Simulation summary

| formula | symmetry | system | functional | remark | result |
|---|---|---|---|---|---|
| monoclinic Y3Se2S2(001) slab | C2/m | 20.4 Å film | BEEF-vdW | doubtful: it includes the strain energy of another functional's geometry | surface energy σ 0.51 J/m2 |
| hexagonal LiBaP | P63/mmc | neutral F(i) defect, 24-atom cell | r2SCAN meta-GGA | - | maximum atomic displacement in the host lattice 0.408 Å |